[DFT (r2SCAN)] monoclinic MgCdTeS [Cm] (remark: doubtful): hole mass (harmonic mean over directions) = 0.635 m_e
[DFT (r2SCAN)] Fe4Co [Fmmm] (remark: doubtful: two programs disagree under PBEsol): density of states within about 0.2 eV of the Fermi level = 0.495 states/eV per atom
[DFT (r2SCAN)] tetragonal Cu2Sn [P4/nmm], point defect As_Sn, 1 in 8 (remark: doubtful): substitution energy = 0.14 eV
[DFT (PBEsol)] trigonal MnMo5Ru2C4N4 [P-3m1], far pair (remark: doubtful: the cells may differ in a second way, such as a distortion that only some of them made, so their differences needn't come from the stated change): interaction energy of the pair (negative for attraction) = 0.164 eV
[hybrid DFT (HSE06)] SrAl2H2, (11-20) film, about 14 Å thick: density of states within about 0.2 eV of the Fermi level = 0.184 states/eV per atom
[DFT (r2SCAN)] C15 Laves phase TaV2, point defect Na_Ta, 1 in 8: lattice constant a = 7.163 Å, mean distance from the doped site to its 16 nearest neighbours = 3.098 Å, change in volume per atom = 2.337 %
[PET-OMat-S+D3(BJ) (machine-learned potential)] Hf2PtSe4S2 [Cm]: volume = 22.2 Å³/atom
[DFT (r2SCAN)] hexagonal NbVNi6 [P-6m2]: density = 8.975 g/cm³, mean distance to the nearest neighbour = 2.481 Å, lattice constant a = 5.022 Å, lattice constant c = 4.202 Å, mean distance from V to its 12 nearest neighbours = 2.531 Å, mean distance from Nb to its 12 nearest neighbours = 2.544 Å